DFT-HSE06 run on cubic CaAg₂In (space group Fm3̄m, #225), on the lattice of YAg2In (remark: doubtful) finished: average vF = 9.323 10⁵ m/s
LDA (VWN) run on tetragonal AgPd (space group I4₁/amd, #141) (remark: doubtful) finished: average vF = 4.471 10⁵ m/s
vdW-DF3-opt1 run on cubic Ti₃Sn (space group Pm3̄m, #221), +1% uniaxial strain along [111] (remark: doubtful) finished: average vF = 1.897 10⁵ m/s
vdW-DF3-opt1 run on tetragonal PdCu₂Ag (space group P4/mmm, #123), on the lattice of PdCu2In finished: average vF = 7.392 10⁵ m/s